Calculated properties

Task: estimate the PBE0 result for ordered Al<sub>2</sub>SiSe<sub>0.5</sub>S<sub>0.5</sub> (I-42m, no. 121) (remark: doubtful: it includes the strain energy of another functional's geometry).
Answer: total-energy difference E − E(ordered I-4) 10.97 meV per atom

Task: estimate the DFT (r2SCAN) result for ordered ZnSe<sub>0.25</sub>S<sub>0.25</sub>Te<sub>0.5</sub> (Ama2, no. 40).
Answer: total-energy difference E − E(ordered I-4) 7.945 meV per atom

Task: estimate the ωB97X result for Ag<sub>2</sub>BeSiS<sub>4</sub> (C2, no. 5) (C2 order) (remark: doubtful: it includes the strain energy of another functional's geometry).
Answer: total-energy difference E − E(ordered I-4) 93.56 meV per atom

Q: What does DFT (PBEsol) give for SnZnCu<sub>2</sub>S<sub>4</sub> (Fmm2, no. 42)?
A: The total-energy difference E − E(ordered I-4) is 2.609 meV per atom.

Q: What does r²SCANh give for GaAlCuLiSe<sub>4</sub> (Ama2, no. 40) (remark: doubtful: it includes the strain energy of another functional's geometry)?
A: The total-energy difference E − E(ordered I-4) is 2.123 meV per atom.

Q: What does DFT (r2SCAN) give for ordered Si<sub>0.5</sub>Ge<sub>0.5</sub>S<sub>2</sub> (C2, no. 5)?
A: The total-energy difference E − E(ordered I-4) is 3.298 meV per atom.

Q: What does DFT (PBEsol) give for Ag<sub>2</sub>BeGeSe<sub>4</sub> (Fmm2, no. 42)?
A: The total-energy difference E − E(ordered I-4) is 55.09 meV per atom.

Task: estimate the DFT (r2SCAN) result for GaHg<sub>2</sub>CuS<sub>4</sub> (Ama2, no. 40).
Answer: total-energy difference E − E(ordered I-4) 15.36 meV per atom